Calculated properties

crystal  space group  system  method  cell volume per atom [A^3/atom]
HfPt2Se4Te2  Cm  +2% biaxial strain in the (001) plane  r2SCAN+D3(BJ)  25
Hf3Ti3CoSeS  P-6  -1.6% biaxial strain in the (0001) plane  r2SCAN+SOC  16